Calculated properties

Li2C2N2SeS (P1)
functional: HSE06
theoretical E_gap: 5.30 eV

tetragonal FeRh2Ga3 (P4/mmm), lattice parameters set to FeRh2Al3 values
functional: r2SCAN
theoretical E_gap: 0.00 eV

monoclinic BaNa2GeSSe3 (Cm), ε_biax = +2% in the (001) plane, all other strains zero
functional: HSE06
theoretical E_gap: 2.82 eV

ZrPo (P63/mmc), +1.5% uniaxial strain along [1-100], other dimensions held
functional: LDA
theoretical E_gap: 0.00 eV

wurtzite AlN (P63mc), strained +1.5% in shear between [1-100] and [11-20]
functional: MS2
theoretical E_gap: 4.62 eV
experiment: unstrained AlN (wurtzite, P63mc): band gap 6.2 eV (300 K, direct)

orthorhombic NbAg2 (Immm)
functional: HISS
theoretical E_gap: 0.00 eV

monoclinic Cd3SbBr3 (Pm)
functional: LDA
theoretical E_gap: 0.49 eV

monoclinic SnGe3Se3Te (Pm), strained +1.12% in shear between [010] and [100]
functional: GW (G0W0@PBE)
theoretical E_gap: 0.79 eV